Within DFT (r2SCAN), a Ga atom (neighbours O at 1.78, 1.79 and 1.89 Å; nearest metal Zn at 2.73 Å; 1.83 Å from the defect) at an O vacancy with one H 3.8 Å away (charge 0; as H on metal; the missing O was bonded to 1 In and 2 Ga; the metals nearest to the vacant site are In at 1.5 Å, Ga at 1.8 Å, Zn at 2.3 Å, Ga at 2.8 Å and Zn at 3.7 Å) in amorphous In-Ga-Zn-O (In:Ga:Zn = 1:2:1) (remark: a learned potential made the glass; this form is never the stable one in HSE06) is found to have a s-like net spin within the atom's PAW radius of 0.025 electrons, a n_p↑ − n_p↓ within the atomic PAW sphere of 0.063 electrons and a local d spin magnetization in the PAW sphere of 0.017 electrons.